The (10-10) surface of wurtzite SiGe [P63mc] (6.8 Å film, hydrogen-capped) was studied in HSE06@PBE, where its IP equals 4.9 eV. Oᵢ× in lead zirconate titanate 50/50 [Pmm2] (30-atom cell, from the pure elements) was studied in PBE (remark: doubtful: it includes the strain energy of another functional's geometry), where its ΔEf equals 1.1 eV. aluminium orthophosphate [I-4] (under -1.5% of biaxial strain in the (001) plane) was studied in LDA, where its theoretical widest DOS gap near the Fermi level EF equals 5.722 eV and its theoretical energy gap between occupied and unoccupied states equals 5.722 eV. When unstrained AlPO4 (phase not stated) is measured, the optical gap is 8.1 eV. Within PBE, a (110) thin film of indium monoarsenide (about 11 Å thick, with N for the outermost As) is found to have an average nearest-neighbor distance ⟨dNN⟩ of 2.401 Å, a thickness excluding van der Waals radii of 7.489 Å and a nearest-neighbour distance from a substitution site to the rest of the slab of 2.151 Å. Within PBEsol, ZrHf₂C₃ [C2/m] is found to have an average volume per atom of 12 A^3/atom. the zinc-blende gallium monoarsenide (110) surface (22.4 Å film) was studied in PBE, where its surface energy γ equals 0.6 J/m². As measured, it has a surface energy of 0.86 J/m² (zinc-blende, (110) face). Within PBE, Si(In) in GaInNAs [P3m1] (1 in 9) is found to have an energy of substitution of -1.2 eV. Within PBE, V(Si)× in C54 titanium disilicide (36-atom cell, Ti-rich) (remark: doubtful: it includes the strain energy of another functional's geometry) is found to have a ΔEf of 1.7 eV. Within PBE, the anti-CdI2-type dititanium monoxide (10-10) surface (7.7 Å film) is found to have a work function φ of 3.6 eV. Within LDA, a (110) film of GaN (about 8 Å thick, with Al for the outermost Ga) is found to have an EA of 3.9 eV. Within PBE+rVV10L, PdTiSi₂ [P2₁/m] is found to have a theoretical energy band gap of 0.0 eV. InGaP2 [Pmc21] was studied in GFN1-xTB (tight binding), where its average volume per atom equals 24 A^3/atom. ZrHO [F-43m] was studied in MACE-MPA-0 (machine-learned potential), where its ΔH_mix relative to ZrH₂ (Fm-3m) and ZrO₂ (Fm-3m) equals 167.8 meV atom⁻¹. Within rigid-ion Morse (force field), Zn3NiTiSiO8 [R3m] is found to have a Hill shear modulus of 85.31 GPa, a Young's modulus (Voigt–Reuss–Hill average) of 220.4 GPa, a highest phonon frequency at q = 0 for the cell used in the calculation of 880.8 1/cm, a ΔH_mix relative to Ni₄TiSiO₈ (F-43m) and Zn₄TiSiO₈ (F-43m) of 0.028 meV atom⁻¹, a Poisson's ratio from the Hill-averaged bulk and shear moduli of 0.292 and an aggregate compressional wave velocity VP of 7.299 km s⁻¹. Within PBE, cristobalite-type boron orthophosphate [I-4] is found to have a unit-cell parameter a of 4.433 Å and a unit-cell edge length c of 6.718 Å. In the lab, it shows a = 4.342, c = 6.645 Å (tetragonal). MoWSeS₃ [P3m1] was studied in r2SCAN+D3(BJ), where its average volume per atom equals 19 A^3/atom.